Simulation summary

Compound & Case & Functional & Remark & Transition level above valence band of amorphous In2O3 (+2/+1) [eV] \\
\hline
O vacancy with added NH near the interface of amorphous HfO$_2$ on amorphous In$_2$O$_3$ & a-In$_2$O$_3$ side of interface 1, d = 6.5 Å & HISS & one site in one model; a metastable level in HSE06; the glass itself may hold the carrier; the passivant doesn't stay bonded at the defect; the same calculation in HSE06 missed its lab check & 2.12 \\